First-principles data

Within r²SCAN, orthorhombic ZnHg3SeTe3 (space group No. 25) is found to have a minimum optical phonon frequency ω_min at the Γ point (imaginary modes negative) of 17.04 cm-1.

trigonal Cd3MgTe4 (space group No. 156) (+2% [1-100] uniaxial strain) was studied in RS-DDH, where its calculated electronic band gap equals 1.84 eV.

trigonal RbCsTeF6 (space group No. 143) (+1% (0001) biaxial strain, out-of-plane dimension fixed) was studied in GGA-PBEsol, where its ε(0) equals 10.2.

Within PBEsol+D3(BJ), Ba2AgAu4As3 (space group P-4m2) is found to have a ΔE_f of -0.53 eV/atom.

trigonal Al3RhPd2 (space group No. 164) was studied in DFT-LDA, where its ΔE_f equals -0.94 eV/atom.

Within r²SCAN, KIn2TaSe4 (space group I-42m) is found to have a ρ of 5.112 g/cm^3, a ⟨d_NN⟩ of 2.715 angstrom, an a-axis lattice constant of 7.859 angstrom, a unit cell dimension c of 8.053 angstrom and an average distance from In to its 4 nearest neighbors of 3.158 angstrom.

trigonal In2PAs (space group No. 156) was studied in HISS, where its calculated E_g (direct) equals 1.287 eV.

Within PET-OMat-S (machine-learned potential), tetragonal InSc3N4 (space group No. 139) (P = 4.5 GPa) is found to have a minimum optical phonon frequency ω_min at the Γ point (imaginary modes negative) of 175.2 cm-1, a Tr(κ_L)/3 at 300 K of 16.92 W/m·K, a lattice thermal conductivity perpendicular to the c axis at 300 K of 17.80 W/m·K, a κ_L along the c axis at 300 K of 15.16 W/m·K and an average κ_L at 300 K (isotopically pure) of 16.93 W/m·K.